First-principles data

monoclinic NbPt₇ (C2/m), neutral point defect Nb_Pt (next to 3 Nb and 9 Pt), periodic cell with 32 atoms by HSE → DOS near E_F (about ±0.4 eV) 0.514 states/eV per atom
orthorhombic BaCoSi₂ (Pmmn) by SevenNet-0 (machine-learned potential) → compression modulus 64 GPa
(10-10)-oriented hexagonal Al₆Ge₂Rh surface (P-62m), 17.5 Å thick by r2SCAN+SOC → work function 3.9 eV
monoclinic N₇NbTi₅Zr (Cm), point defect Se_N (site 1 of 7), 1-in-21 replacement by GGA-PBEsol → DOS near E_F (about ±0.4 eV) 0.428 states/eV per atom
(110)-oriented cubic Ga₂PdRu surface (Fm-3m), 4.3 Å thick by BEEF-vdW → work function 4.8 eV
(100)-oriented tetragonal CoFe₃ surface (P4/nmm), 7.0 Å thick by HSE → DOS near E_F (about ±0.2 eV) 0.329 states/eV per atom, spin polarisation in the vicinity of the Fermi level -36.39 %, maximum local spin moment 3.358 Bohr magnetons
trigonal HfPt₃Se₆Te₂ (P3m1) by rev-vdW-DF2 → DOS near E_F (about ±0.4 eV) 0.284 states/eV per atom
monoclinic Cu₂GeO₄ (C2/c), point defect Zn_Ge, 1-in-4 replacement by PBEsol+DMFT → long-time d-shell moment in the paramagnet (maximum over sites) 0.609 Bohr magnetons, largest instantaneous d-electron local moment 0.910 Bohr magnetons